Calculated properties

r2SCAN and r2SCAN+rVV10 gives CaHPO3·H2O (space group P21/c, monoclinic) a static dielectric constant of 6.